Computed values

With r²SCAN, we obtain for the (010) surface of Ag3Zn3Ga2 (C2/m) (6.8 Å film) a work function of 4.09 eV.

With HSEsol+SOC, we obtain for the (100) surface of LaZnAl (Imm2) (4.6 Å film) a work function of 3.56 eV.

Calculations on the (110) surface of MoRu2Al (P4/mmm) (8.4 Å film) with HSE yield a work function of 4.83 eV.

Calculations on the (010) surface of ScCoTiSi2 (C2/m) (3.9 Å film) with GGA-PBEsol yield a work function of 4.23 eV.